Crystal  Space group  Case  Functional  Remark  Result
La5B4N9  Pbcm  free carriers (electrons)  r2SCAN with spin–orbit coupling  -  Seebeck coefficient at 900 K and a carrier concentration of 1e+18 cm⁻³ -711 μV K⁻¹; Seebeck coefficient at 900 K and a carrier concentration of 1e+19 cm⁻³ -514 μV K⁻¹; Seebeck coefficient at 900 K and a carrier concentration of 1e+20 cm⁻³ -316 μV K⁻¹; Seebeck coefficient at 900 K and a carrier concentration of 1e+21 cm⁻³ -124 μV K⁻¹
Hf2Pt2AlSb  I-42d  -  r2SCAN  signs depend on the cell's orientation  piezoelectric stress coefficient e14 -0.23 C m⁻²; piezoelectric stress coefficient e36 -0.18 C m⁻²